Task: estimate the DFT-PBE result for CoNi2Cu (P-6m2).
Answer: density of states within about 0.2 eV of the Fermi level 1.214 states/eV per atom, mean Fermi velocity 2.771 10⁵ m/s, spin polarisation near the Fermi level -71.09 % and largest spin moment on one atom 1.740 μB

Q: What does WC give for Ti4Si3Ge (P2/m) (+2% biaxial strain in (100), no Poisson relaxation)?
A: The density of states within about 0.2 eV of the Fermi level is 0.550 states/eV per atom.

Q: What does DFT (LDA) give for ScRuGe (P-62m) ((0001)-plane biaxial strain: -1.2%)?
A: The density of states within about 0.2 eV of the Fermi level is 0.335 states/eV per atom and the mean in-plane stress, positive in tension is -3.000 GPa.

Task: estimate the DFT-PBE result for Sn4Ge3C3 (Imm2).
Answer: density of states within about 0.2 eV of the Fermi level 0.242 states/eV per atom

Task: estimate the DFT-PBE result for Nb3ZrN4 (Pm-3m) (remark: doubtful).
Answer: density of states within about 0.2 eV of the Fermi level 0.486 states/eV per atom

Task: estimate the DFT-r2SCAN result for Ag3In3Sn2 (Pmm2) (at 4 GPa).
Answer: density of states within about 0.2 eV of the Fermi level 0.340 states/eV per atom

Task: estimate the RPBE result for Ta2AsP (Imm2) (-0.5% axial strain in the [010] direction).
Answer: density of states within about 0.2 eV of the Fermi level 0.136 states/eV per atom

Task: estimate the DFT-PBE result for CaYPS (P4/mmm).
Answer: density of states within about 0.2 eV of the Fermi level 0.029 states/eV per atom

Q: What does DFT-PBEsol give for Zr2Ti2NbN5 (Immm) (-1.5% biaxial strain in the (100) plane)?
A: The density of states within about 0.2 eV of the Fermi level is 0.406 states/eV per atom, the energy relative to the unstrained cell is 8.473 meV/atom and the mean in-plane stress, positive in tension is -8.426 GPa.

Task: estimate the DFT-PBEsol result for KCu4As2 (R-3m).
Answer: density of states within about 0.2 eV of the Fermi level 0.285 states/eV per atom

Task: estimate the DFT-PBEsol result for MoRu2Al (Fm-3m) (at 6 GPa).
Answer: density of states within about 0.2 eV of the Fermi level 0.858 states/eV per atom and mean Fermi velocity 2.616 10⁵ m/s

Q: What does DFT-PBE give for hexagonal close-packed Ru (pressure: 10 GPa)?
A: The density of states within about 0.2 eV of the Fermi level is 0.806 states/eV per atom and the mean Fermi velocity is 6.516 10⁵ m/s.